First-principles data

interstitial O atom in the vicinity of the a-Al2O3/a-InGa3Zn2O8 interface, 1.2 Å into the amorphous Al2O3 from interface 2, bonded to 1 Ga + 1 O + 1 Zn at charge +2, bonded to 2 Al + 1 Zn at charge -2
functional: TASK
remark: one site in one model; includes a wider rearrangement of the stack; not converged with the cell's size; the same calculation in HSE06 missed its lab check
transition level above valence band of amorphous InGa3Zn2O8 (0/-2): 1.26 eV

O vacancy with added S near the amorphous HfO2/amorphous InGa3Zn2O8 interface, d_int = 0.2 Å (in a-HfO2, from interface #1)
functional: HISS
remark: one site in one model; a metastable level in HSE06; includes a wider rearrangement of the stack; the same calculation in HSE06 missed its lab check
transition level above valence band of amorphous InGa3Zn2O8 (+1/0): 2.38 eV